crystal	case	method	remark	atoms-in-molecules (AIM) charge on O in the ground state [e]	Q_Bader of O (final state, incl. core-hole charge) [e]	adsorbate Bader electron gain in the core-hole state (overstates charge transfer)
α-cristobalite SiO2(101) with 4.9 single silanols per nm²	O atom (in C8H21HfN2O; bonded to H and Hf; accepting an H bond from O) of the adsorbed product of the step O-Hf(NEt2)3* + H2O → O-Hf(NEt2)2(OH)* + HNEt2 (earlier: Hf(NEt2)4 binds at O-H and loses NEt2 as HNEt2), coverage 0.61 per nm²	r2SCAN on r2SCAN+rVV10 geometries	the product may have lower forms	-1.31	-0.94	0.13